Y4AsSe3 [I4/mmm] | r2SCAN+rVV10 | energy of formation -2.03 eV/atom
orthorhombic Bi1 Co47 Ga16 [Fmm2, no. 42] | r²SCAN | energy of formation -0.04 eV/atom
orthorhombic Au1 Er2 Ni2 [Cmmm, no. 65], no spin | r²SCAN | energy of formation -0.65 eV/atom
CaMg14FeO16 [Pmmm] | r2SCAN+U+rVV10 | energy of formation -2.93 eV/atom
CuHg2AlS4 [I-4] | r2SCAN+rVV10 | energy of formation -0.59 eV/atom
rhombohedral As1 Cu1 Si1 Te1 [R3m, no. 160], no spin | HSE06+D3 | energy of formation 0.00 eV/atom
tetragonal Mn1 O4 Tb1 [I4₁/amd, no. 141] | r2SCAN+U | energy of formation -2.55 eV/atom
hexagonal Si1 Ta2 V3 [P6₃/mmc, no. 194] | GGA-PBEsol | energy of formation -0.37 eV/atom
NaCu3O2 [Ibam] | r2SCANh | energy of formation -0.80 eV/atom
monoclinic Cs4 Cu3 F10 [C2/m, no. 12] | r2SCAN+U+rVV10 | energy of formation -2.48 eV/atom
orthorhombic La2 O5 Sr2 [Cmce, no. 64] | GGA-PBEsol | energy of formation -3.12 eV/atom
tetragonal Nb8 Ta1 [I4/mmm, no. 139] | r²SCAN | energy of formation 0.00 eV/atom